Calculated properties

At the DD-PBE0 on HSE06 geometries level, Re_Ga in InGaZnO4 (IGZO) in P2/m (Ga and Zn ordered in rows, charge +1, spin 3/2, about C1 symmetry, nucleus: Zn with 4 O at 1.95 to 1.98 Å, 3.52 Å from the atom with the most spin) (remark: the isotropic part lacks core polarization) shows an isotropic part of the zinc-67 hyperfine coupling of 9.05 MHz and a ⁶⁷Zn anisotropic hyperfine constant b (A∥ = a + 2b) of 0.51 MHz.
According to DFT-HSE06, the V_Zn-S_O associate in ZnO (zinc oxide) (charge +1, spin 1/2, about C1 symmetry, nucleus: Zn with 3 O at 1.95 to 1.96 Å and 1 S at 2.42 Å, 2.42 Å from the atom with the most spin) (remark: the isotropic part lacks core polarization) has an isotropic part of the zinc-67 hyperfine coupling of -8.52 MHz and a ⁶⁷Zn anisotropic hyperfine constant b (A∥ = a + 2b) of 0.83 MHz.